DFT results

r²SCAN+rVV10 run on Si(100)-(2×1) with every dimer capped by one OH and one H, the OH groups aligned on one side of the row, surface Si atom (bonded to H and 2 Si, and to C of the adsorbate; 1.4 Å below the adsorbate-free surface's top heavy atom) beside reacted EtCOOH (inserted into a surface Si-Si bond), coverage 0.85 per nm² (remark: other products may be lower) finished: interatomic distance between bonded Si and H atoms = 1.50 angstrom, shortest Si-Si bond distance = 2.35 angstrom, d_max(Si–Si) = 2.37 angstrom, surface–adsorbate Si–C bond length = 1.98 angstrom